HSE06@PBE gives CsAu2Br3 (Cmcm) a theoretical E_g (direct) of 2.382 eV.